Computed values

near-interface oxygen vacancy in a-Al$_2$O$_3$/a-InGa$_3$Zn$_2$O$_8$ (at a depth of 0.7 Å in amorphous Al$_2$O$_3$ from interface 1, 3-fold coordinated by Al) was studied in HISS (remark: one site in one model; one charge is only metastable; a lower structure may be missing; the same calculation in HSE06 missed its lab check), where its defect level (+2/+1) above E$_V$ of a-InGa$_3$Zn$_2$O$_8$ equals 5.34 eV and its defect level (+2/0) above E$_V$ of a-InGa$_3$Zn$_2$O$_8$ equals 4.71 eV.
near-interface oxygen vacancy in a-HfO$_2$/a-InGa$_3$Zn$_2$O$_8$ (at a depth of 1.0 Å in amorphous HfO$_2$ from interface 1, 3-fold coordinated by Hf) was studied in HISS (remark: one site in one model; one charge is only metastable; includes a wider rearrangement of the stack; a lower structure may be missing; the same calculation in HSE06 missed its lab check), where its defect level (+2/+1) above E$_V$ of a-InGa$_3$Zn$_2$O$_8$ equals 6.10 eV and its defect level (+2/0) above E$_V$ of a-InGa$_3$Zn$_2$O$_8$ equals 5.35 eV.